When gaseous GeH(OH)2 (name: hydridodihydroxogermanium) is calculated with G0W0@ωB97X-D3(BJ)//ωB97X-D3(BJ) (remark: not checked against measurements), the binding energy of occupied level 13 (counted from the highest, with levels of like energy grouped) is 30.8 eV and the binding energy of occupied level 14 (counted from the highest, with levels of like energy grouped) is 31.3 eV.

When gaseous Fe(CO)(NO) (name: carbonyl(nitrosyl)iron) is calculated with G0W0@ωB97X-D3(BJ)//ωB97X-D3(BJ) (remark: not checked against measurements; spin-contaminated), the binding energy of occupied level 13 (counted from the highest, with levels of like energy grouped) is 16.0 eV, the binding energy of occupied level 14 (counted from the highest, with levels of like energy grouped) is 16.2 eV, the binding energy of occupied level 15 (counted from the highest, with levels of like energy grouped) is 16.2 eV, the binding energy of occupied level 16 (counted from the highest, with levels of like energy grouped) is 16.7 eV, the binding energy of occupied level 17 (counted from the highest, with levels of like energy grouped) is 19.3 eV and the binding energy of occupied level 18 (counted from the highest, with levels of like energy grouped) is 20.2 eV.

We ran G0W0@ωB97X-D3(BJ)//ωB97X-D3(BJ) on gaseous RuCl3 (name: ruthenium trichloride) (remark: not checked against measurements) and found that its binding energy of occupied level 13 (counted from the highest, with levels of like energy grouped) is 14.0 eV, its binding energy of occupied level 14 (counted from the highest, with levels of like energy grouped) is 14.0 eV, its binding energy of occupied level 15 (counted from the highest, with levels of like energy grouped) is 14.5 eV, its binding energy of occupied level 16 (counted from the highest, with levels of like energy grouped) is 15.2 eV, its binding energy of occupied level 17 (counted from the highest, with levels of like energy grouped) is 15.2 eV and its binding energy of occupied level 18 (counted from the highest, with levels of like energy grouped) is 25.1 eV.